{"compound": "Ti₂Fe₃Pt₃(1 1 1) surface", "space_group": "#47", "method": "DFT (r2SCAN)", "specific surface energy [J/m^2]": 2.2}
{"compound": "Y₄BiTe₃(0 0 1) surface", "space_group": "#139", "method": "r2SCAN+rVV10", "specific surface energy [J/m^2]": 0.6}
{"compound": "phosphorus(V) sulfide(1 0 1) surface", "space_group": "#2", "method": "r2SCAN+D4", "specific surface energy [J/m^2]": 0.1}
{"compound": "LaFe₉Si₄(1 1 2) surface", "space_group": "#140", "method": "DFT (r2SCAN)", "specific surface energy [J/m^2]": 2.0}
{"compound": "gamma-cobalt(II) metavanadate(1 0 0) surface", "method": "DFT (r2SCAN)", "specific surface energy [J/m^2]": 0.7}
{"compound": "P₄O₃S₆(1 0 2) surface", "space_group": "#11", "method": "r2SCAN+D4", "specific surface energy [J/m^2]": 0.1}
{"compound": "PbZnF₆(112̄6) surface", "space_group": "#148", "method": "DFT (r2SCAN)", "remark": "perhaps lowered by a distortion", "specific surface energy [J/m^2]": 0.5}
{"compound": "elemental phosphorus(1 1 1̄) surface", "space_group": "#12", "method": "r2SCAN+D4", "specific surface energy [J/m^2]": 0.1}